{"formula": "non-crystalline InGaZnO4", "case": "Ga atom (bonded to 4 O; 3.99 Å from the defect) at an O vacancy holding one H (charge +1; as H on metal; the missing O was bonded to 1 In, 1 Ga and 1 Zn; nearest metals Ga at 1.8 Å, Zn at 2.1 Å, In at 2.4 Å, Zn at 3.0 Å and Ga at 3.5 Å)", "xc": "r2SCAN", "remark": "not checked against measurements; a learned potential made the glass; includes a lasting rearrangement of the glass; without the cell's charged background, about 0.2 eV higher per unit of positive charge; with the core hole its sign may differ", "initial-state Ga 1s binding-energy shift (relative to its element's mean in the defect-free film) [eV]": -0.38, "initial-state Ga 1s binding-energy shift (relative to the same atom without the defect) [eV]": -0.12}